DFT results

## Pb₆CdSTe₆ [#160]
optB88-vdW results
remark: doubtful: it includes the strain energy of another functional's geometry
E_form: -0.43 eV atom⁻¹